Calculated properties

Within DFT (r2SCAN), Pb diffusion along the Σ5 (310)[001] symmetric tilt grain boundary in fcc Rh (remark: this method missed its lab check) is found to have a segregation energy referenced to the solute's lowest-energy site in bulk Rh (negative values favor segregation) of -1.05 eV.